| Formula | Space group | Functional | S-wave velocity of the polycrystalline material [km s⁻¹] | θ$_D$^el [K] |
|---|---|---|---|---|
| lead rhodium fluoride (PbRhF$_6$) | No. 148 | PBEsol | 1.321 | 173.4 |
| ordered In$_{0.25}$Al$_{0.75}$P$_{0.5}$Sb$_{0.5}$ | No. 38 | LDA | 2.848 | 322.9 |